DFT results

## tetragonal InZn2SrSi (No. 107)
r2SCAN results
volume: 21.4 Å³/atom

## La2Ag4ZnIn3 (Amm2)
HSE06 results
volume: 24.0 Å³/atom

## triclinic AlSnCsF6 (No. 1)
DD-r2SCANH results
computed smallest direct gap: 8.476 eV

## rhombohedral Mo3NbTa2 (No. 166)
OFR2 results
formation energy: 0.04 eV/atom